Simulation summary

compound & system & method & remark & silicon partial atomic charge (IAO scheme, ground state) [e] \\
\hline
SiO$_2$/Si$_{0.75}$Ge$_{0.25}$(110) stack with the Si$_{0.75}$Ge$_{0.25}$ coherently strained to silicon & Si atom (bonded to 1 H at 1.51 Å, 1 O at 1.72 Å and 3 Si at 2.36 to 2.45 Å; bonded to the added H; 0.4 Å into the Si0.75Ge0.25 from the interface) at interstitial H (charge -1; 0.1 Å into the Si0.75Ge0.25 from the interface) in a stack & hybrid DFT (HSE06) & one small model of the interface & 0.48 \\
HfO$_2$/SiO$_2$ on s-Si$_{0.75}$Ge$_{0.25}$(001) (pseudomorphic to Si) & Si atom (bonded to 1 Cl at 2.08 Å, 2 Ge at 2.34 Å and 1 Si at 2.46 Å; bonded to the added Cl; 0.8 Å into the Si0.75Ge0.25 from the Si0.75Ge0.25/SiO2 interface at the channel's lower face) at a Si dangling bond (backed by two Ge and one Si) with added Cl (charge 0; 0.1 Å into the Si0.75Ge0.25 from the Si0.75Ge0.25/SiO2 interface at the channel's lower face) in a stack & hybrid DFT (HSE06) & one small model of the interface; the alloy is an ordered stand-in & 0.29 \\
SiO2 on Si(110) & Si atom (bonded to 3 O at 1.58 to 1.62 Å and 1 Cl at 2.01 Å; bonded to the added Cl; 4.2 Å into the amorphous SiO2 from the interface) at a Si dangling bond (backed by three O) with added Cl (charge 0; 4.6 Å into the amorphous SiO2 from the interface) in a stack & hybrid DFT (HSE06) & one small model of the interface & 1.68 \\
Si4O5N2 on Si(001) & Si atom (bonded to 2 N at 1.80 to 1.88 Å and 2 Si at 2.40 to 2.51 Å; 1.6 Å from the defect's centre; 1.5 Å into the amorphous Si4O5N2 from the interface) at an N vacancy (charge 0; spin moment 1 μB; 1.6 Å into the amorphous Si4O5N2 from the interface) in a stack & hybrid DFT (HSE06) & one small model of the interface; the carrier is trapped on other atoms nearby & 0.72 \\
a-ZrO$_2$/a-SiO$_2$ stack & Si atom (bonded to 4 O at 1.57 to 1.73 Å; 2.2 Å from the defect's centre; 1.5 Å into the amorphous SiO2 from the interface) at an O vacancy (charge +2; 3.1 Å into the amorphous SiO2 from the interface) in a stack & hybrid DFT (HSE06) & one small model of the interface & 1.79 \\
4H-SiC/SiO$_2$ heterostructure formed on the polar faces & Si atom (bonded to 3 C at 1.82 to 1.83 Å; 2.1 Å from the defect's centre; 6.1 Å into the 4H-SiC from the interface at the C face (000-1) of 4H-SiC) at a C vacancy (charge +2; 6.4 Å into the 4H-SiC from the interface at the Si face (0001) of 4H-SiC) in a stack & hybrid DFT (HSE06) & one small model of the interface & 1.01 \\
Al$_2$O$_3$ layer on the (001) surface of silicon & Si atom (bonded to 1 O at 1.63 Å and 3 Si at 2.35 to 2.43 Å; 3.5 Å from the defect's centre; 0.7 Å into the Si from the interface) at an O vacancy with added 2 H (charge +2; 1.0 Å into the amorphous Al2O3 from the interface) in a stack & hybrid DFT (HSE06) & one small model of the interface; includes a wider rearrangement of the stack; the passivant doesn't stay bonded at the defect & 0.58 \\
monoclinic HfO$_2$(001)/amorphous SiO$_2$ stack & Si atom (bonded to 4 O at 1.59 to 1.81 Å; 3.5 Å from the defect's centre; 1.8 Å into the amorphous SiO2 from the interface) at an O vacancy with added 2 H (charge +4; 0.5 Å into the amorphous SiO2 from the interface) in a stack & hybrid DFT (HSE06) & one small model of the interface; atoms move off their sites; the passivant doesn't stay bonded at the defect & 1.78 \\